regular Si–O bond near the SiO2/Si0.5Ge0.5(001) interface, with the Si0.5Ge0.5 strained to Si, 0.6 Å into the Si0.5Ge0.5 from interface 1, total charge 0, reaction: Si-O + H2O → Si-OH + H-O / r2SCAN+rVV10 (remark: one path at one site in one model; not checked against measurements) / energy of the initial state relative to the neutral site alone and H2O in the gas -0.28 eV / energy of the transition state relative to the neutral site alone and H2O in the gas 1.34 eV / energy of the final state relative to the neutral site alone and H2O in the gas 0.79 eV
a regular Si-O bond near the interface of SiO2 on GaN(1-100), 1.3 Å into the amorphous SiO2 from interface 1, total charge 0, reaction: Si-O + H2O → Si-OH + H-O / r²SCAN (remark: one path at one site in one model; the bonds that change differ from those named; may include a change elsewhere in the stack; not checked against measurements) / energy of the initial state relative to the neutral site alone and H2O in the gas -0.16 eV / energy of the transition state relative to the neutral site alone and H2O in the gas 1.99 eV / energy of the final state relative to the neutral site alone and H2O in the gas -0.50 eV